Si(100)-(2×1):Cl with one Cl on each dimer atom, etch step (*Si)2SiCl2 → the surface without it + SiCl2(g) (SiCl2 leaving; once the site has reacted with 1 Cl2), surface area of 1.18 nm² per cell
functional: transition-state theory on HSE06-D3(BJ)//r2SCAN+rVV10
remark: r2SCAN+rVV10 missed its lab check on barriers; includes the strain of a crowded layer; the products lie above the transition state
log10[k(25 °C)/s⁻¹] for crossing the barrier: -10.4
log10[k(250 °C)/s⁻¹] for crossing the barrier: 0.2
log10[k(600 °C)/s⁻¹] for crossing the barrier: 5.8

low-cristobalite SiO2(101) with 4.9 single silanol groups per square nanometre, reaction O-Ru(EtCp)* + H2O → O-Ru(OH)* + EtCpH (co-reactant's ligand exchange; following O-H* + Ru(EtCp)(dmpd) → O-Ru(EtCp)* + Hdmpd; the grafted Ru is bonded to one O and one OH of the surface; dmpd = 2,4-dimethylpentadienyl), A = 1.63 nm² per surface cell
functional: transition-state theory on RPBE//r2SCAN+rVV10
remark: r2SCAN+rVV10 missed its lab check on barriers; a lower path may exist; a spin crossing wasn't calculated; the products lie above the transition state
log10 k (s⁻¹) for barrier crossing from the adsorbed state, 300 °C: 3.6
log10 k (s⁻¹) for barrier crossing from the adsorbed state, 400 °C: 4.8